DFT results

At the transition-state theory on HSE06-D3(BJ)//r²SCAN+rVV10 level, the reaction Ge-H* + Si2Cl6 → Ge-Si(SiCl3)Cl2* + HCl (ligand exchange on a hydrogen-ended surface; SiCl3 = trichlorosilyl) on H-covered Ge(100)-(2×1) at 1 ML (one H per dimer atom) (periodic surface cell, 1.28 nm²) (remark: not checked against measurements) shows a log10 of the rate coefficient in s⁻¹ for crossing the barrier out of the adsorbed state at 300 °C of -1.0 and a log10 of the rate coefficient in s⁻¹ for crossing the barrier out of the adsorbed state at 400 °C of 1.1.
At the transition-state theory on HSE06-D3(BJ)//r²SCAN+rVV10 with a ωB97M-V cluster correction level, the reaction O-Si(SiCl3)Cl2* + iPrOH → O-Si(SiCl3)Cl(OiPr)* + HCl (co-reactant's ligand exchange; following O-H* + Si2Cl6 → O-Si(SiCl3)Cl2* + HCl; the grafted Si is bonded to one O of the surface; SiCl3 = trichlorosilyl) on hydroxylated α-cristobalite SiO2(101) (single silanols, 4.9 OH/nm²) (slab area 1.63 nm² per cell) (remark: r2SCAN+rVV10 missed its lab check on barriers; a higher saddle may lie on the way) shows a common logarithm of the rate coefficient in s⁻¹ for reaction from the adsorbed state at T = 300 °C of 6.1 and a common logarithm of the rate coefficient in s⁻¹ for reaction from the adsorbed state at T = 400 °C of 6.9.
According to transition-state theory on r²SCAN+rVV10, the etch step (*Ge)(*Si)GeCl2 + Cl(g) → (*Si)GeCl3 + *Ge• (Cl• breaking the Ge-Ge back bond; once the site has reacted with 1 Cl2) on Si0.5Ge0.5(100)-(2×1) with one Cl per dimer atom (at a site where one Ge atom starts bonded to Cl at 2.18, Cl at 2.27, Si at 2.44, Ge at 2.53 Å, 1.22 nm² cell) (remark: this method missed its lab check on barriers; includes the strain of a crowded layer; one random arrangement of the alloy; semilocal DFT tends to lower or remove radicals' barriers; the saddle may be that of another motion) has a log10 of the unimolecular rate constant in s⁻¹ at 25 °C, adsorbed state to transition state of 10.2, a log10 of the unimolecular rate constant in s⁻¹ at 250 °C, adsorbed state to transition state of 11.0 and a log10 of the unimolecular rate constant in s⁻¹ at 600 °C, adsorbed state to transition state of 11.5.
At the transition-state theory on rev-vdW-DF2//r²SCAN+rVV10 level, the reaction CH3* + H* → CH4(g) (recombinative desorption) at facing atoms of two dimer rows (Ge-CH3 and Sn-H) on (001)-(2×1) surface of Ge, clean away from the reaction site (periodic surface cell, 2.56 nm²) (remark: r2SCAN+rVV10 missed its lab check on barriers) shows a log₁₀ of the first-order rate constant for barrier crossing at 300 °C, in s⁻¹ of -0.7, a log₁₀ of the first-order rate constant for barrier crossing at 400 °C, in s⁻¹ of 1.3 and a log₁₀ of the first-order rate constant for barrier crossing at 500 °C, in s⁻¹ of 2.8.